tetragonal PbTiO3 (P4mm), +1% uniaxial strain along [100]; DFT (PBEsol); energy relative to the unstrained cell: 0.486 meV/atom; uniaxial stress, positive in tension: 1.278 GPa
CrB-type YGe, -3.6% uniaxial strain along [100], other dimensions held; MS-B86bl (remark: doubtful); energy relative to the unstrained cell: 15.59 meV/atom
Ag-Cu compound AgCu5 (#123), -0.75% uniaxial strain along [110]; PET-OMAD-S (machine-learned potential); energy relative to the unstrained cell: 0.184 meV/atom; uniaxial stress, positive in tension: -0.647 GPa
dimagnesium silicate (#36), +2.4% biaxial strain in the (001) plane; SevenNet-l3i5 (machine-learned potential); energy relative to the unstrained cell: 9.585 meV/atom; mean in-plane stress, positive in tension: 6.756 GPa